{"compound": "Tl2Cu2SnTe4", "space_group": "Ibam", "method": "r²SCAN", "D_calc [g cm⁻³]": 6.99, "energy relative to competing phases [meV atom⁻¹]": 48, "cohesive energy [eV per atom]": 2.91, "DOS at E_F [per eV per atom]": 0.21}
{"compound": "Ag2Zn(CO3)2", "space_group": "No. 148", "system": "magnesium substituting for zinc", "method": "r²SCAN, against HSE06's band edges", "donor ionization energy [eV]": 2.47, "trap depth of the deepest defect level, relative to the nearest band edge [eV]": 0.66}
{"compound": "ordered Hg0.5Cd0.5Se0.5S0.5", "space_group": "No. 160", "system": "interstitial aluminum atom", "method": "a hydrogen-like model (on r²SCAN's band mass)", "remark": "a hydrogen-like estimate", "donor ionization energy [eV]": 0.00, "trap depth of the deepest defect level, relative to the nearest band edge [eV]": 0.04}
{"compound": "Sc2Mg", "space_group": "No. 63", "method": "r²SCAN+rVV10", "remark": "the magnetic order is undecided", "magnetic moment per atom [μB per atom]": 0.34}
{"compound": "In4GeSb2Te", "space_group": "No. 121", "method": "r²SCAN", "magnetic moment per atom [μB per atom]": 0.00}
{"compound": "ZnTiN2 (210) surface", "space_group": "No. 33", "method": "r²SCAN", "E_surf [J/m²]": 1.81}
{"compound": "ordered BeSnAs0.5P1.5", "space_group": "No. 5", "system": "germanium substituting for phosphorus", "method": "the study of a defect (r²SCAN, against HSE06's band edges)", "E_f(defect) at E_F = (E_V + E_C)/2 for the most favorable chemical potentials [eV]": 1.10, "defect formation energy at mid-gap on the lowest-energy site under the most favorable growth conditions [eV]": 1.10}
{"compound": "WNi6Zn (011) surface", "space_group": "No. 65", "method": "r²SCAN", "E_vac − E_F [eV]": 5.07}